Simulation summary

| Formula | Symmetry | Case | Functional | Remark | Surface energy [J/m²] |
|---|---|---|---|---|---|
| tetragonal Pt5Pd3 | P4/mmm | (110)-oriented surface, 9.8 Å thin film | HSE06 | doubtful: it includes the strain energy of another functional's geometry | 1.79 |
| Pd4BiAs3 | Imm2 | (100) surface, 9.7 Å film | PET-MAD-S 1.6 (machine-learned potential) | - | 0.72 |
| PbCuF4 | C2/m | (010) surface, 11.5 Å film | r2SCAN | doubtful: it includes the strain energy of another functional's geometry | 0.68 |
| MoPt3 | I4/mmm | (100) surface, 3.9 Å film | r2SCAN | - | 2.34 |
| monoclinic Sc3Ag2Ga4 | C2/m | (001)-oriented surface, 21.8 Å thin film | HSE06 | doubtful: it includes the strain energy of another functional's geometry | 1.13 |
| tetragonal Hg5S2Se2Te | I-4m2 | (100)-oriented surface, 8.7 Å thin film | r2SCAN | - | 0.17 |
| monoclinic CuNi3Sn2Sb | Cm | (010)-oriented surface, 9.9 Å thin film | r2SCAN | - | 1.33 |
| V4InAlC2 | P-6m2 | (11-20) surface, 5.9 Å film | r2SCAN+D3(BJ)-ATM | - | 2.85 |
| tetragonal MgY2Au | P4/mmm | (110)-oriented surface, 10.4 Å thin film | AM05 | doubtful: it includes the strain energy of another functional's geometry | 1.20 |
| monoclinic Mg2PdAu6 | C2/m | (010)-oriented surface, 5.9 Å thin film | vdW-DF3-opt1 | doubtful: it includes the strain energy of another functional's geometry | 1.38 |
| hexagonal Ti4GaC2As | P-6m2 | (11-20)-oriented surface, 6.2 Å thin film | r2SCAN | - | 2.19 |
| trigonal Ir2Rh | P-3m1 | (0001)-oriented surface, 6.6 Å thin film | PET-OMAD-S (machine-learned potential) | - | 2.52 |
| monoclinic Ag2HgSiS3Se | Cm | (010)-oriented surface, 11.8 Å thin film | SCAN+rVV10 | doubtful: it includes the strain energy of another functional's geometry | 0.44 |
| monoclinic AgTeSe4 | P2/c | (110)-oriented surface, 7.9 Å thin film | HISS | doubtful: it includes the strain energy of another functional's geometry | 0.02 |
| orthorhombic CaLa5Au6 | Immm | (100)-oriented surface, 7.9 Å thin film | MACE-MPA-0 (machine-learned potential) | - | 0.65 |
| tetragonal CuHg2BS4 | I-4 | (100)-oriented surface, 8.2 Å thin film | r2SCAN | - | 0.66 |
| tetragonal HfTaGe | P4/nmm | (100)-oriented surface, 9.5 Å thin film | PET-MAD-S 1.6 (machine-learned potential) | - | 2.39 |
| hexagonal Y2SnC | P63/mmc | (11-20)-oriented surface, 9.0 Å thin film | PBEsol | - | 1.31 |
| orthorhombic Ag2CdSiSe2Te2 | Fmm2 | (110)-oriented surface, 15.1 Å thin film | PBEsol | - | 0.32 |
| V2Ir3Zn | P4/mmm | (101) surface, 10.7 Å film | PBEsol | - | 2.84 |
| Y5Ir2 | C2/c | (001) surface, 7.1 Å film | PBEsol | - | 1.28 |
| tetragonal LaPtAs | I41md | (110)-oriented surface, 8.9 Å thin film | LDA | doubtful: it includes the strain energy of another functional's geometry | 1.14 |
| tetragonal Ta2Co2AlSb | I-42d | (110)-oriented surface, 8.2 Å thin film | HSE06 | doubtful: it includes the strain energy of another functional's geometry | 2.58 |
| HfTa3C2As2 | P3m1 | (11-20) surface, 5.0 Å film | rev-vdW-DF2 | doubtful: it includes the strain energy of another functional's geometry | 2.55 |
| tetragonal CdSn4Te5 | I4/mmm | (001)-oriented surface, 15.5 Å thin film | BEEF-vdW | doubtful: it includes the strain energy of another functional's geometry | 0.23 |
| HfNb2TiO8 | Imm2 | (100) surface, 10.1 Å film | MACE-MPA-0 (machine-learned potential) | doubtful: a label or description may not fit the structure that was computed | 0.75 |
| hexagonal HfIrGe | P63mc | (11-20)-oriented surface, 10.6 Å thin film | LDA | doubtful: it includes the strain energy of another functional's geometry | 1.68 |
| ScRu2CoGa4 | R-3m | (11-20) surface, 6.4 Å film | r2SCAN | - | 1.52 |
| orthorhombic MgNiO3 | Pnma | (100)-oriented surface, 10.2 Å thin film | r2SCAN | - | 1.71 |
| Sr2Pd4P3 | I-4m2 | (100) surface, 4.2 Å film | HSE06 | doubtful: it includes the strain energy of another functional's geometry | 1.12 |
| hexagonal CrRu3 | P-6m2 | (11-20)-oriented surface, 8.0 Å thin film | HSE06 | doubtful: it includes the strain energy of another functional's geometry | 3.05 |
| tetragonal CaHf4Zn5 | P4/mmm | (110)-oriented surface, 9.4 Å thin film | PBEsol | - | 1.55 |